Calculated properties

compound	space group	system	functional	formation energy of a 5 nm particle, from slabs that a learned potential relaxed and DFT didn't [eV per atom]
Ba2Nb5O9	P4/mmm	-	r²SCAN, with faces that a learned potential relaxed and DFT didn't	-2.638
La3BiO6	R-3	-	r²SCAN, with faces that a learned potential relaxed and DFT didn't	-2.925
PdAs2O6	P-31m	-	r²SCAN, with faces that a learned potential relaxed and DFT didn't	-0.991
Ba4Nb3O10	I4/mmm	-	r²SCAN, with faces that a learned potential relaxed and DFT didn't	-2.943
YAgW2O8	C2/m	-	r²SCAN+rVV10, with faces that a learned potential relaxed and DFT didn't	-2.428
ScAuAl	P-62c	-	r²SCAN+rVV10, with faces that a learned potential relaxed and DFT didn't	-0.565
ordered Hg0.8Cd0.2Te0.2S0.8	I-4m2	face: (1 1 10)	r²SCAN+rVV10, with faces that a learned potential relaxed and DFT didn't	-0.211
Sc6GeS3	P2_1/m	-	r²SCAN, with faces that a learned potential relaxed and DFT didn't	-1.271
Ca2V3O8	C2/m	-	r²SCAN, with faces that a learned potential relaxed and DFT didn't	-2.839
Ti5Co3	P4/mmm	-	r²SCAN, with faces that a learned potential relaxed and DFT didn't	-0.032
Li7Ba2NiN4	Imm2	-	r²SCAN, with faces that a learned potential relaxed and DFT didn't	-0.393
BaZn2O3	Immm	-	r²SCAN, with faces that a learned potential relaxed and DFT didn't	-1.920
CaRh2O4	Pnma	-	r²SCAN, with faces that a learned potential relaxed and DFT didn't	-1.478
Ge2SbTe4	C2/m	-	r²SCAN+rVV10, with faces that a learned potential relaxed and DFT didn't	0.070
CeScO3	Pnma	-	r²SCAN, with faces that a learned potential relaxed and DFT didn't	-3.628
Ba2LaBiO6	C2/m	-	r²SCAN+rVV10, with faces that a learned potential relaxed and DFT didn't	-2.527
Pd2Se3	Pmmn	-	r²SCAN, with faces that a learned potential relaxed and DFT didn't	-0.234
CaSc2O4	Pnma	-	r²SCAN, with faces that a learned potential relaxed and DFT didn't	-3.543
Sc4TiN4	R-3m	-	r²SCAN, with faces that a learned potential relaxed and DFT didn't	-1.696
CdRh2O4	Fd-3m	-	r²SCAN+rVV10, with faces that a learned potential relaxed and DFT didn't	-0.888
Ni6InAs	P4/mmm	face: (0 0 1)	r²SCAN, with faces that a learned potential relaxed and DFT didn't	0.076
Er2Mo2C3	C2/m	-	r²SCAN+rVV10, with faces that a learned potential relaxed and DFT didn't	-0.260
Sr4V3O10	I4/mmm	-	r²SCAN, with faces that a learned potential relaxed and DFT didn't	-2.935
InSiS3	P-31m	-	r²SCAN+rVV10, with faces that a learned potential relaxed and DFT didn't	-0.669